## ordered Mg0.5Zn0.5O (#122)
r2SCAN shifted to the HSE06 gap results
long-wavelength limit of the optical refractive index n∞: 1.78
electronic contribution to the dielectric constant: 3.15
index of refraction at 589 nm: 1.81
static electronic birefringence: 0.003
birefringence Δn at 589 nm: 0.004
Abbe coefficient: 27

## Na2Ba6Si4O15 (#14)
r2SCAN shifted to the HSE06 gap results
long-wavelength limit of the optical refractive index n∞: 1.74
electronic contribution to the dielectric constant: 3.04
index of refraction at 589 nm: 1.76
static electronic birefringence: 0.012
birefringence Δn at 589 nm: 0.013
Abbe coefficient: 55

## RbNa2BO3 (Pmmn)
r2SCAN shifted to the HSE06 gap results
long-wavelength limit of the optical refractive index n∞: 1.58
electronic contribution to the dielectric constant: 2.48
index of refraction at 589 nm: 1.59
static electronic birefringence: 0.037
birefringence Δn at 589 nm: 0.040
Abbe coefficient: 57

## Li4Mn3Fe(BO3)4 (P1)
r2SCAN+U shifted to the HSE06 gap results
long-wavelength limit of the optical refractive index n∞: 1.73
electronic contribution to the dielectric constant: 3.01
index of refraction at 589 nm: 1.76
static electronic birefringence: 0.043
birefringence Δn at 589 nm: 0.044
Abbe coefficient: 45

## K2Mn(SO4)F3 (P21/c)
r2SCAN+U shifted to the HSE06 gap results
long-wavelength limit of the optical refractive index n∞: 1.54
electronic contribution to the dielectric constant: 2.37
index of refraction at 589 nm: 1.56
static electronic birefringence: 0.063
birefringence Δn at 589 nm: 0.075
Abbe coefficient: 44

## NaHfO(AsO4) (#15)
r2SCAN shifted to the HSE06 gap results
long-wavelength limit of the optical refractive index n∞: 1.77
electronic contribution to the dielectric constant: 3.14
index of refraction at 589 nm: 1.80
static electronic birefringence: 0.117
birefringence Δn at 589 nm: 0.127
Abbe coefficient: 46

## Ca3BiI3 (Pm-3m)
r2SCAN+rVV10 shifted to the HSE06 gap results
long-wavelength limit of the optical refractive index n∞: 2.36
electronic contribution to the dielectric constant: 5.56
index of refraction at 589 nm: 2.79
threshold energy for direct absorption of 1 per micrometer: 2.00 eV
calculated excess of the optical onset over the energy gap: 0.01 eV
threshold energy for direct absorption of 10 per micrometer: 2.53 eV

## Rb(NH3)2Cl (Ibam)
r2SCAN+rVV10 shifted to the HSE06 gap results
long-wavelength limit of the optical refractive index n∞: 1.56
electronic contribution to the dielectric constant: 2.43
index of refraction at 589 nm: 1.57
static electronic birefringence: 0.005
birefringence Δn at 589 nm: 0.005
Abbe coefficient: 58

## UO2(HSO4)2 (P21/c)
r2SCAN shifted to the HSE06 gap + spin-orbit coupling results
long-wavelength limit of the optical refractive index n∞: 1.61
electronic contribution to the dielectric constant: 2.60
index of refraction at 589 nm: 1.63
static electronic birefringence: 0.057
birefringence Δn at 589 nm: 0.055
Abbe coefficient: 48

## HgScBr3 (#148)
r2SCAN+rVV10 shifted to the HSE06 gap results
long-wavelength limit of the optical refractive index n∞: 2.04
electronic contribution to the dielectric constant: 4.18
index of refraction at 589 nm: 2.17
static electronic birefringence: 0.010
birefringence Δn at 589 nm: 0.010
threshold energy for direct absorption of 1 per micrometer: 2.53 eV

## Sr3TeSe2 (#71)
r2SCAN+rVV10 shifted to the HSE06 gap results
long-wavelength limit of the optical refractive index n∞: 2.23
electronic contribution to the dielectric constant: 4.99
index of refraction at 589 nm: 2.36
static electronic birefringence: 0.003
birefringence Δn at 589 nm: 0.005
Abbe coefficient: 12

## YTeO4F (#12)
r2SCAN shifted to the HSE06 gap results
long-wavelength limit of the optical refractive index n∞: 1.73
electronic contribution to the dielectric constant: 3.01
index of refraction at 589 nm: 1.76
static electronic birefringence: 0.096
birefringence Δn at 589 nm: 0.105
Abbe coefficient: 35

## MnSc3Se6 (#148)
r2SCAN shifted to the HSE06 gap results
long-wavelength limit of the optical refractive index n∞: 3.61
electronic contribution to the dielectric constant: 13.0
index of refraction at 589 nm: 3.05
static electronic birefringence: 0.076
birefringence Δn at 589 nm: 0.244
threshold energy for direct absorption of 1 per micrometer: 0.54 eV

## LiCePO (#129)
r2SCAN shifted to the HSE06 gap results
long-wavelength limit of the optical refractive index n∞: 4.40
electronic contribution to the dielectric constant: 19.4
index of refraction at 589 nm: 2.15
static electronic birefringence: 0.734
birefringence Δn at 589 nm: 0.257
threshold energy for direct absorption of 1 per micrometer: 0.53 eV

## TlBi(SeO4)2 (#148)
r2SCAN shifted to the HSE06 gap results
long-wavelength limit of the optical refractive index n∞: 1.92
electronic contribution to the dielectric constant: 3.68
index of refraction at 589 nm: 1.96
static electronic birefringence: 0.017
birefringence Δn at 589 nm: 0.018
Abbe coefficient: 28

## RbNaPoCl6 (#149)
r2SCAN shifted to the HSE06 gap + spin-orbit coupling results
long-wavelength limit of the optical refractive index n∞: 1.86
electronic contribution to the dielectric constant: 3.46
index of refraction at 589 nm: 1.96
static electronic birefringence: 0.005
birefringence Δn at 589 nm: 0.008
Abbe coefficient: 9.1

## InCrSnCl6 (#149)
r2SCAN+U+rVV10 shifted to the HSE06 gap results
long-wavelength limit of the optical refractive index n∞: 2.10
electronic contribution to the dielectric constant: 4.42
index of refraction at 589 nm: 2.38
static electronic birefringence: 0.040
birefringence Δn at 589 nm: 0.050
threshold energy for direct absorption of 1 per micrometer: 2.16 eV

## Cs3KCd2Pb2 (#6)
r2SCAN shifted to the HSE06 gap + spin-orbit coupling results
long-wavelength limit of the optical refractive index n∞: 3.45
electronic contribution to the dielectric constant: 11.9
index of refraction at 589 nm: 3.03
static electronic birefringence: 0.774
birefringence Δn at 589 nm: 0.959
threshold energy for direct absorption of 1 per micrometer: 0.73 eV

## MnGe6Se8 (#148)
r2SCAN+rVV10 shifted to the HSE06 gap results
long-wavelength limit of the optical refractive index n∞: 4.88
electronic contribution to the dielectric constant: 23.8
index of refraction at 589 nm: 4.29
static electronic birefringence: 0.255
birefringence Δn at 589 nm: 1.416
threshold energy for direct absorption of 1 per micrometer: 0.26 eV

## ZnPo (zinc polonide) (#216)
r2SCAN+rVV10 shifted to the HSE06 gap results
long-wavelength limit of the optical refractive index n∞: 3.31
electronic contribution to the dielectric constant: 11.0
index of refraction at 589 nm: 3.62
threshold energy for direct absorption of 1 per micrometer: 0.59 eV
calculated excess of the optical onset over the energy gap: 0.05 eV
threshold energy for direct absorption of 10 per micrometer: 2.16 eV

## RhOF (#4)
r2SCAN shifted to the HSE06 gap results
long-wavelength limit of the optical refractive index n∞: 3.17
electronic contribution to the dielectric constant: 10.0
index of refraction at 589 nm: 2.90
static electronic birefringence: 0.596
birefringence Δn at 589 nm: 1.153
threshold energy for direct absorption of 1 per micrometer: 1.73 eV

## Ba(VO)2(AsO4)2 (#9)
r2SCAN+U shifted to the HSE06 gap results
long-wavelength limit of the optical refractive index n∞: 1.88
electronic contribution to the dielectric constant: 3.52
index of refraction at 589 nm: 1.91
static electronic birefringence: 0.077
birefringence Δn at 589 nm: 0.081
Abbe coefficient: 39

## Cs2AgIrCl6 (#225)
r2SCAN+rVV10 shifted to the HSE06 gap results
long-wavelength limit of the optical refractive index n∞: 2.02
electronic contribution to the dielectric constant: 4.09
index of refraction at 589 nm: 2.10
threshold energy for direct absorption of 1 per micrometer: 3.86 eV
calculated excess of the optical onset over the energy gap: 1.68 eV
threshold energy for direct absorption of 10 per micrometer: 4.11 eV

## Ba2SrTi3O9 (Cmm2)
r2SCAN shifted to the HSE06 gap results
long-wavelength limit of the optical refractive index n∞: 2.23
electronic contribution to the dielectric constant: 4.96
index of refraction at 589 nm: 2.31
static electronic birefringence: 0.041
birefringence Δn at 589 nm: 0.059
Abbe coefficient: 20